Simulation summary

Q: What does HISS give for a Ga dangling bond with three N back-bonds plus an added S atom near the interface between Si<sub>3</sub>N<sub>4</sub> and the polar faces of GaN (Si<sub>3</sub>N<sub>4</sub>/GaN interface 1, gallium-polar (0001) orientation of the GaN, 0.6 Å into the GaN) (remark: one site in one model; the glass itself may hold the carrier; a lower structure may be missing; the passivant also bonds to other atoms; its rebonding leaves an atom further out short of a bond; the same calculation in HSE06 missed its lab check)?
A: The trap energy E<sub>T</sub> − E<sub>V</sub> for the +3/+2 transition, with respect to the GaN valence band is 0.54 eV and the trap energy E<sub>T</sub> − E<sub>V</sub> for the +2/+1 transition, with respect to the GaN valence band is 0.97 eV.

Q: What does HSE06 give for a vacancy on the Ga site near the interface of SiO<sub>2</sub> and GaN (1-100) (4.3 Å into the GaN from interface 2, site bonded to 4 N) (remark: one site in one model; the defect moves or rebonds away from this site; not converged with the cell's size; this method missed its lab check)?
A: The trap energy E<sub>T</sub> − E<sub>V</sub> for the +3/0 transition, with respect to the GaN valence band is 0.98 eV, the E<sub>C</sub> − E<sub>t</sub> (+3/0, GaN) is 2.23 eV, the +3/0 trap level above the valence band edge of amorphous SiO<sub>2</sub> is 2.25 eV and the thermodynamic transition level (+3/0), energy below the conduction band minimum of amorphous SiO<sub>2</sub> is 5.22 eV.

Q: What does HSE06 give for the V_N + 2H defect close to the Al<sub>2</sub>O<sub>3</sub>/GaN(0001) interface (Al<sub>2</sub>O<sub>3</sub>/GaN interface 2, nitrogen-polar (000-1) orientation of the GaN, 6.2 Å into the GaN) (remark: one site in one model; the passivant doesn't stay bonded at the defect; this method missed its lab check)?
A: The trap energy E<sub>T</sub> − E<sub>V</sub> for the +3/+1 transition, with respect to the GaN valence band is 0.86 eV.

Task: estimate the HISS result for the Ga vacancy-2H complex in the near-interface region of Al<sub>2</sub>SiO<sub>5</sub> on GaN(0001) (Al<sub>2</sub>SiO<sub>5</sub>/GaN interface 1, gallium-polar (0001) orientation of the GaN, 3.5 Å into the GaN) (remark: one site in one model; a metastable level in HSE06; includes a wider rearrangement of the stack; an unsure charge correction; the same calculation in HSE06 missed its lab check).
Answer: trap energy E<sub>T</sub> − E<sub>V</sub> for the +3/+2 transition, with respect to the GaN valence band 2.14 eV